Simulation summary

Q: What does r2SCAN give for a vacant Si site on the Si-terminated (10-11) facet of NbSi2 in the C40 structure (lowest-energy surface reconstruction found within the (1×1) cell) (remark: not checked against measurements; its lowest form is 2 × Si vacancy plus Si adatom; this form of the face wouldn't be stable in equilibrium)?
A: The E_f^eff at 300 °C (relative to stoichiometric bulk) is 0.20 eV.

Task: estimate the optB88-vdW//rev-vdW-DF2 result for SiI3OCH3 adsorbed on Si-terminated ZrSi2(021) (axes c < a < b) (remark: the same calculation in rev-vdW-DF2 missed its lab check).
Answer: adsorption energy E_ads (negative = bound) -0.97 eV and formation energy, gas references CH4, H2O, SiH4, HI and H2 -2.86 eV

Q: What does r2SCAN+rVV10 give for the etch step (*NH)(*O)SiF2 + HCl(g) → (*NH)SiClF2 + *OH (HCl breaking the Si-O back bond; once the site has reacted with 1 HF) on Si2N2O (amorphous, surface groups per nm²: 1.7 NH2, 3.4 OH, 3.4 NH) (reactive Si, pre-reaction bond lengths F 1.58, F 1.60, O 1.62, N 1.68 Å, 1.62 Å bond broken, 1.18 nm² supercell) (remark: one patch of a glass that a learned potential made; one site of one small amorphous model; the saddle covers only a later part of the step; the surface is metastable, as it has a lower form)?
A: The zero-point energy correction to the TS energy with respect to the isolated reactants is 0.00 eV.

Q: What does PBEsol ΔSCF on r2SCAN+rVV10 geometries give for a surface O atom (bonded to 2 H and Zn; donating 2 H bonds to O; 0.6 Å above the adsorbate-free surface's top heavy atom) beside reacted SiH4 (split into SiH3 (on O) and H (on Zn)) on (0001)-oriented wurtzite-phase ZnO, surface-hydroxylated to 5.6 bridging OH groups/nm² (surface coverage 0.92 nm⁻²) (remark: its lab check passed, but had no case like this; the slab has an unscreened polarization field; the slab's own field lowers the top's lines by roughly 0.2 eV against the substrate's; other products may be lower)?
A: The O 1s BE (vs. E_vac of the adsorbate-free surface, one-point calibration to experiment) is 535.67 eV and the O 1s binding energy shift relative to the substrate peak is 2.15 eV.

Task: estimate the optB88-vdW//rev-vdW-DF2 result for the reaction Ni(EtCp)2(g) + 2 SiH2Cl2(g) → NiSi2(s) + 2 cyclo[C(CHCH3)CHCHCHCH](g) + H2(g) + 4 HCl(g) (remark: this method missed its lab check, putting depositions too far uphill).
Answer: electronic energy of reaction 3.55 eV, Gibbs free energy of reaction at 200 °C and 1 bar partial pressure of each gas 0.69 eV, Gibbs free energy of reaction at 300 °C and 1 bar partial pressure of each gas 0.17 eV and Gibbs free energy of reaction at 400 °C and 1 bar partial pressure of each gas -0.35 eV

Task: estimate the PBE0-D3(BJ)//ωB97X-D3(BJ) result for the gas-phase dissociative ionization e⁻ + Sc(vinyl)3 → Sc(vinyl)2 + C2H3⁺ + 2 e⁻ (remark: not checked against measurements).
Answer: 0 K thermochemical threshold energy 12.17 eV

Q: What does r2SCAN give for an In atom (with a share of the trapped electrons; neighbours O at 2.08, 2.10, 2.14 and 2.25 Å; nearest metal In at 2.84 Å; 4.87 Å from the defect) at interstitial H (charge -1; as a hydroxyl; nearest metals In at 2.5 Å, In at 2.5 Å, Zn at 2.5 Å, In at 2.6 Å and In at 2.7 Å) in amorphous In-Ga-Zn oxide (In:Ga:Zn = 5:1:3) (remark: a learned potential made the glass; it may ionize in a larger cell; metals trap two of the electrons, and in HSE06 such forms are almost never as stable as charge +1; includes a lasting rearrangement of the glass)?
A: The change in s-orbital occupation in the atomic sphere relative to the same atom in the defect-free structure is 0.10.

Task: estimate the DLPNO-CCSD(T)/CBS//B3LYP-D4 plus ωB97M-V/SMD solvation result for the aqueous oxidation of the Si-P bond of SiH2(OH)-PH2 (a cluster model of phosphorus-doped silicon) by H2O2 with NH3 (+3 explicit H2O, [preassociated etchant] = 1 M, stepwise oxidation) (remark: this method missed its lab check).
Answer: Gibbs free energy barrier at 25 °C (largest rise from the reactants or any preceding minimum) 55.8 kJ/mol and log10 of the Eyring rate constant per bond (s⁻¹) at 25 °C and 1 M preassociated etchant 3.0